Compound; Symmetry; Case; Functional; Remark; Result
CH3-functionalized amorphous SiO2 (4.1 Si-CH3 per nm²); -; one impact of a neutral 25 eV Xe atom, normal incidence, aimed 0.1 Å from the highest Si atom, on a line passing 1.28 Å from H 1.7 Å above the top and 1.40 Å from C 0.8 Å above the top, slab at 0 K; r2SCAN+rVV10 on r2SCAN geometries; "not checked against measurements; one trajectory, not a mean; a learned potential made the glass; too near zero to tell its sign"; lasting energy change (of the relaxed slab and whatever left it, at rest, over the untouched slab and the free projectile) -0.04 eV
wurtzite AlN; P63mc; Li on Al's site next to S on N's site, in its lowest form at each charge; DD-r2SCAN; not checked against measurements; "relaxation volume (charge -1, Fermi level at the valence band top) 12.8 Å³; relaxation volume (charge -1, Fermi level at the conduction band bottom) 5.8 Å³; slope of the formation energy with tensile biaxial strain in the (001) plane (charge -1, Fermi level at the valence band top) -377 meV/%; slope of the formation energy with tensile strain under uniaxial stress along [100] (charge -1, Fermi level at the valence band top, minimum over orientations) -141 meV/%; slope of the formation energy with tensile strain under uniaxial stress along [100] (charge -1, Fermi level at the valence band top, maximum over orientations) -131 meV/%"
formation of surface-bound Al(N(CH3)2)Cl and N(CH3)2 species from adsorbed Al(N(CH3)2)2Cl on the (110) face of RuAl terminated by aluminum and ruthenium; -; -; harmonic transition-state theory on optB88-vdW//rev-vdW-DF2; the same calculation in rev-vdW-DF2 missed its lab check on barriers; "log10 of the forward rate constant in s⁻¹ (200 °C) 6.0; log10 of the forward rate constant in s⁻¹ (300 °C) 7.2; log10 of the forward rate constant in s⁻¹ (400 °C) 8.0; log10 of the backward rate constant in s⁻¹ (300 °C, per site at unit coverages) 9.9; log10 of the reaction probability per collision from the gas (300 °C) 0.0"
rutile tin dioxide; No. 136; Ga incorporated on the Sn sublattice, direction-averaged, q = +1, n_def = 1e20 cm⁻³, carrier-phonon scattering not included; HSE06 (partly with r2SCAN force constants) + T-matrix and Boltzmann transport; "the same calculation in r2SCAN missed its lab check on dopants that give free carriers; the defect's scattering is probably a little low"; "lattice thermal conductivity at 300 K (free paths limited by boundaries to 20 nm) 9.89 W/(m K); lattice thermal conductivity at 300 K (free paths limited by boundaries to 100 nm) 16.6 W/(m K); lattice thermal conductivity at 300 K (free paths limited by boundaries to 1000 nm) 24.6 W/(m K)"